Computed values

At the DFT-r2SCAN level, Fe3Ni3Zn2C2 in #69 shows a V/N of 10.8 Å³/atom.